Calculated properties

r2SCAN+rVV10//rev-vdW-DF2 run on surface reaction Al(CH3)2Cl2(ads) + RuCl(CO)3(ads) → Ru(CH3)Cl(CO)3(ads) + Al(CH3)Cl2(ads) on Al-terminated RuAl(100) (remark: the same calculation in rev-vdW-DF2 missed its lab check) finished: activation barrier from the separately adsorbed reactants = 2.15 eV
ωB97M(2)//PBE0-D3(BJ) run on the gas-phase reaction Zr(MeCp)F3 → Zr(MeCp)F2 + F (remark: not checked against measurements) finished: bond dissociation enthalpy at 298 K = 625.5 kJ/mol